Simulation summary

Crystal; Case; Functional; Average screening contribution to the P 2p3/2 shift [eV]
zinc-blende InP; element: P; r2SCAN; 0.31